We ran DFT (PBEsol) on MnFe4Pt3Co4 (Pmmm) (remark: doubtful: it relaxed to a cell whose proportions differ from the given one's by over 8%) and found that its calculated bandgap energy is 0.00 eV. When C26H26S2 (P-1) (at 4 GPa) is calculated with HSE06+D3(BJ) (remark: doubtful: the cell isn't fully relaxed), the me* is 1.97 m₀. We ran G0W0+BSE on Al3VO7 (R3m) (on the lattice of Ga3VO7) and found that its Eb (lowest direct exciton) is 1.994 eV, its lowest bright exciton energy is 4.540 eV and its n_BSE(589 nm) is 1.836. When SrTa2O6 (C2/m) (+0.5% biaxial strain in the (100) plane) is calculated with DFT (r2SCAN), the strain energy is 0.354 meV/atom and the mean biaxial stress (tension positive) is 1.003 GPa. We ran N12-SX on PbZnS2 (P4/mmm) and found that its electronic density of states near the Fermi level (within about 0.2 eV) is 0.132 states/eV per atom. We ran DFT (PBEsol) on zincblende MgSe and found that its harmonic mean of the directional hole effective masses is 0.493 m₀. When Ta6W5Al (Immm) is calculated with DFT (r2SCAN), the enthalpy of formation is -0.12 eV atom⁻¹. We ran DFT (PBEsol) on ordered Ta0.5Nb0.5S4 (P422) and found that its mean atomic volume is 18.2 Å^3/atom. We ran MACE-MPA-0 (machine-learned potential) on MnCo4Pt (P2/m) (+3% uniaxial strain along [100]) and found that its strain energy is 9.338 meV/atom and its axial stress under uniaxial loading (tensile positive) is 7.901 GPa. We ran r²SCAN+rVV10 on ordered Ba0.25Sr0.75O (Cmmm) (remark: doubtful: it includes the strain energy of another functional's geometry) and found that its enthalpy of formation is -3.00 eV atom⁻¹. We ran hybrid DFT (HSE06) on MoAsP (Pca21) (+2% biaxial strain in the (001) plane, other dimensions held) and found that its electronic density of states near the Fermi level (within about 0.4 eV) is 0.147 states/eV per atom, its strain energy is 16.33 meV/atom and its mean biaxial stress (tension positive) is 7.969 GPa. We ran LAK on Ag2CuSn (P3m1) (remark: doubtful) and found that its average Fermi velocity is 9.413 10⁵ m/s.